Calculated properties

| formula | system | theory | H-O bond distance (bond that forms during the reaction) [Å] | MBO of the H–O bond that forms in the reaction |
|---|---|---|---|---|
| product complex of the gas-phase protolysis Ti(CH$_{3}$CH(CH$_{3}$)O)4 + HCOOH → Ti(CH$_{3}$CH(CH$_{3}$)O)3(HCOO) + CH$_{3}$CH(CH$_{3}$)OH | S = 0 | ωB97X-D3(BJ) | 1.00 | 0.83 |